DFT results

compound  space group  case  theory  remark  result
orthorhombic NiAu6Co2  Fmmm, orthorhombic  -  PET-OMat-S (machine-learned potential)  -  shear modulus (Hill average) 29.79 GPa; Young's modulus (Hill average) 83.38 GPa; Poisson's ratio (Hill average) 0.399; longitudinal speed of sound in a polycrystal 3.338 km/s; transverse speed of sound in a polycrystal 1.367 km/s; elastic Debye temperature 183.9 K
Cu2CdSiS4  Pmn21  +1.5% biaxial strain in the (010) plane  HSE06  -  longest distance from S to its first shell of neighbours 2.590 Å; strain normal to the (010) plane -1.333 %
orthorhombic NbAlF8  Amm2, orthorhombic  -  TASK  -  median energy of the optical transitions 12.54 eV
tetragonal Al2Mo3  P4/mbm, tetragonal  -  LAK  -  density of states within about 0.2 eV of the Fermi level 0.725 states/eV per atom
monoclinic PNO2F6  C2/m, monoclinic  at 2 GPa  G0W0+BSE  -  binding energy of the lowest direct exciton 3.159 eV; energy of the lowest bright exciton 7.642 eV; refractive index at 589 nm with excitons 1.401
monoclinic Ti3Sr2O8  C2/m, monoclinic  -  rigid-ion Morse (force field)  -  bulk modulus 106 GPa
monoclinic W8Ta2Hf  C2/m, monoclinic  -  PET-MAD-S 1.6 (machine-learned potential)  -  formation energy -0.04 eV per atom
monoclinic K2TeBr4I2  C2/m, monoclinic  -3% biaxial strain in the (010) plane, other dimensions held  HSE06  -  electron effective mass 0.53 electron masses
orthorhombic Zr3SiO  Cmcm, orthorhombic  -  MACE-MPA-0 (machine-learned potential)  without LO-TO splitting  highest zone-center phonon 382 cm⁻¹
monoclinic Au2BiLuBa2Te6  C2/m, monoclinic  -  PET-OMat-S (machine-learned potential)  without LO-TO splitting  highest zone-center phonon 139 cm⁻¹
monoclinic HgZn3Mg6S2Te8  Cm, monoclinic  -2% biaxial strain in the (100) plane  PET-MAD-S 1.6+D3(BJ) (machine-learned potential)  -  volume 28.8 Å³ per atom
monoclinic SrBaNa2B2O6  Cm, monoclinic  -1% biaxial strain in the (100) plane  PET-OMAD-S (machine-learned potential)  -  energy relative to the unstrained cell 1.193 meV/atom; mean in-plane stress, positive in tension -1.435 GPa
cubic ZnSn3S4  Pm-3m, cubic  -  PBEsol  -  density of states within about 0.2 eV of the Fermi level 0.210 states/eV per atom; shear modulus (Hill average) 28.46 GPa; Young's modulus (Hill average) 74.49 GPa; elastic constant C11 146.6 GPa; elastic constant C12 24.05 GPa; elastic constant C44 16.05 GPa
rhombohedral Co7Mn6  R-3m, rhombohedral  at 4 GPa  r²SCAN  -  density of states within about 0.4 eV of the Fermi level 0.771 states/eV per atom; spin polarisation near the Fermi level -9.47 %; largest spin moment on one atom 3.631 μB
rhombohedral MgB2GeO6  R-3, rhombohedral  -  TM  -  electron effective mass 1.05 electron masses
tetragonal ZnPt4Fe  P4/mmm, tetragonal  -  HSE06  -  calculated band gap 0.00 eV